CsFeS2 (Immm), +0.5% [010] uniaxial strain | r2SCAN+rVV10 | calculated min. direct gap: 1.622 eV
YSc2InN4 (I4/mmm), -0.8% [110] uniaxial strain | GGA-PBE | average electron effective mass: 0.33 m0